Calculated properties

| formula | system | functional | remark | solute segregation energy to the energetically preferred site from a substitutional site in bulk Al3Sc (negative if bound) [eV] |
|---|---|---|---|---|
| W-for-Al substitution at the Σ3 (112)[1-10] STGB of L1_2 Al3Sc | one solute atom per 1.64 nm² | PBEsol | not checked against measurements; the solute relaxes over 1 Å off that site | -0.50 |